Calculated properties

We ran ωB97X-D3(BJ) on the saddle point for the gas-phase NbCl₅ + CH₃CH₂OH → Nb(CH₃CH₂O)Cl₄ + HCl protonolysis reaction (reaction path with spin multiplicity 1) and found that its r(Nb–Cl) for the bond being broken is 2.72 Å, its Mayer bond order of the scissile niobium–chlorine bond is 0.52, its r(H–O) for the bond being broken is 1.35 Å, its Mayer bond order of the scissile hydrogen–oxygen bond is 0.26, its interatomic distance R(Nb-O) of the incipient bond is 1.98 Å and its Mayer's bond order for the nascent niobium-oxygen bond is 0.73.